Simulation summary

When Rb2Bi2Hf3S10 (C2/m) is calculated with r2SCAN+rVV10, the formation energy is -1.37 eV/atom.